Computed values

Compound & Symmetry & System & Theory & Remark & Calculated band gap [eV] & experimental value \\
\hline
CuPt-ordered Ga$_{0.5}$Al$_{0.5}$As & R3m & - & HSE06 hybrid DFT & - & 1.77 & - \\
IrLa$_{3}$Si$_{6}$O$_{18}$ & P3 & - & HSE06 hybrid DFT & - & 4.03 & - \\
InCu$_{16}$B$_{15}$Se$_{32}$ & I-4 & - & r²SCANh & - & 2.33 & - \\
Nb$_{2}$As$_{4}$O$_{15}$ & P2$_{1}$ & - & HSE06 hybrid DFT & - & 5.41 & - \\
AuZr7O16 & P1 & - & HSE06 hybrid DFT & - & 1.82 & - \\
Os$_{2}$YSiC & Cmcm & - & r²SCAN+rVV10 & - & 0.00 & - \\
TcRu$_{11}$O$_{48}$ & P1 & - & r²SCAN+rVV10 & - & 1.13 & - \\
Nb$_{3}$LaO$_{9}$ & C2/m & - & HSE06 hybrid DFT & - & 3.34 & Nb3LaO9 (perovskite): band gap = 3.22 eV \\
Au$_{2}$Ba$_{5}$O$_{8}$ & I4/mmm & - & HSE06 hybrid DFT & - & 2.85 & - \\
SnPtEr & P-62m & - & r2SCAN meta-GGA & 4f levels left out & 0.00 & - \\
AlGa$_{2}$InO$_{6}$ & Cm & - & r2SCAN meta-GGA & - & 2.91 & - \\
CdSbO$_{2}$F & P2$_{1}$/c & - & HSEsol & - & 3.87 & - \\
chalcopyrite MgGeP$_{2}$ & - & - & evGW0 & - & 2.36 & MgGeP2 (sphalerite, F-43m): band gap = 2.0 eV \\
HfBa$_{2}$S$_{4}$ & I4/mmm & - & HSE06 hybrid DFT & - & 1.63 & - \\
delafossite CuAlO2 & R-3m & - & DD-RSH-CAM with spin-orbit coupling & - & 4.33 & - \\
Ga$_{16}$MgPb$_{7}$Te$_{16}$Se$_{16}$ & C2 & - & HSEsol & - & 1.81 & - \\
IrAg$_{2}$O$_{4}$ & P2/m & - & r2SCAN meta-GGA & - & 0.00 & - \\
V$_{24}$ZnSr$_{11}$O$_{72}$ & Pm & - & HSE06 hybrid DFT & - & 4.18 & - \\
ordered Mg$_{0.5}$Hg$_{0.5}$F$_{2}$ & Cmc2$_{1}$ & - & HSE06 hybrid DFT & - & 3.91 & - \\
half-Heusler SnNiTi & - & - & HSE06 hybrid DFT & - & 0.60 & - \\
ZnCdSi$_{2}$As$_{4}$ & I-4 & - & DD-r²SCANH with spin-orbit coupling & - & 1.67 & - \\
HfW2N & P4/nmm & - & r2SCAN meta-GGA & - & 0.00 & - \\
Ag$_{8}$GaB$_{7}$C$_{32}$N$_{32}$ & R3 & non-spin-polarized & r2SCAN meta-GGA & - & 4.49 & - \\
V$_{8}$In$_{7}$FeO$_{28}$ & P1 & - & r²SCAN+U & - & 0.39 & - \\